DFT results

InSn₂ON₃ (R-3m); r²SCAN; E_form: -0.4 eV/atom
Te₂SeO₇ (Pmn2₁); r²SCAN+rVV10; E_form: -0.9 eV/atom
nickel trialuminide (NiAl₃) (Pnma); GGA-PBEsol; E_form: -0.4 eV/atom; vs lab value: formation enthalpy -150.6 kJ/mol (orthorhombic, 298 K)
MgHf₃N (Pm-3m); r²SCAN; E_form: -0.7 eV/atom
BiMgZnInO6 (R3); r²SCAN; E_form: -1.7 eV/atom
Al26Ti6O43 (R-3); r²SCAN; E_form: -3.1 eV/atom
Th3GeO4 (R-3m); r²SCAN; E_form: -3.3 eV/atom
Ca₂PbTiO₆ (R3); r²SCAN; E_form: -2.7 eV/atom
ZrTa₂C₂ (R-3m); r²SCAN; E_form: -0.8 eV/atom
Ho₄Pt₉Al₂₄ (P-1); r²SCAN; E_form: -1.0 eV/atom
Co3Si5Sb (P-3m1); r²SCAN; E_form: -0.3 eV/atom
Ta₈CoSi₃ (P422); GGA-PBEsol; E_form: -0.5 eV/atom
YB₂C₄ (Ibam); GGA-PBEsol; E_form: -0.2 eV/atom
BeZn₂P₂ (P1); r²SCAN; E_form: -0.3 eV/atom
CsY4Ni3C9 (Pmn21); r²SCAN; E_form: -0.3 eV/atom
Cr₄Mn₃AlB₁₆ (P3m1); revTPSS; E_form: -0.3 eV/atom
CdZn₄Si₂O₈(O₂) (C222₁); r²SCAN; E_form: -1.9 eV/atom
Ba₃Cd₂As₂F₄ (I4/mmm); r²SCAN+rVV10; E_form: -2.7 eV/atom
RbC9 (P6/mmm); r²SCAN; E_form: 0.0 eV/atom
CaCdZrTiO₆ (P4₂); r²SCAN; E_form: -3.1 eV/atom
Ti₂Cr₃Ge (P6₃/mmc); r²SCAN; E_form: -0.1 eV/atom
Ti₄W₂O (Fd-3m); r²SCAN; E_form: -0.7 eV/atom
HfNb₂S₃ (P-62m); r²SCAN; E_form: -1.3 eV/atom
HfTa₄N₃ (R-3m); r²SCAN; E_form: -1.1 eV/atom
TiW (Pm-3m); r²SCAN; E_form: 0.1 eV/atom
Ti₂GaN (R-3m); r²SCAN; E_form: -1.3 eV/atom
Rb3LiGe9 (P4); r²SCAN; E_form: -0.1 eV/atom
rock salt neptunium monotelluride; r²SCAN+rVV10; E_form: -1.2 eV/atom
WTe3O12 (R-3); r²SCAN+rVV10; E_form: -1.3 eV/atom
TaW3 (Immm); r²SCAN; E_form: -0.1 eV/atom
thortveitite-type indium digermanate (C2/m); r²SCAN; E_form: -1.8 eV/atom
PrNi4Ga (Cmmm); r²SCAN; E_form: -0.4 eV/atom